Calculated properties

RPBE gives NaCuSe (No. 129) (uniaxial strain ε = +2.4% along [110]) (remark: without LO-TO splitting) an ω_max(Γ) of 188 cm⁻¹.

SevenNet-l3i5 (machine-learned potential) predicts that Ag2AuIn3Sn2 (No. 6) has a ΔEf of -0.05 eV/atom.

SevenNet-0 (machine-learned potential) gives BaPbHf2O6 (P4/mmm) (+0.8% biaxial strain in the (001) plane) a V/N of 14.8 Å^3/atom.

PET-OMat-S (machine-learned potential) predicts that Mg8S4Te3Se (P3m1) (remark: without LO-TO splitting) has an ω_max(Γ) of 331 cm⁻¹.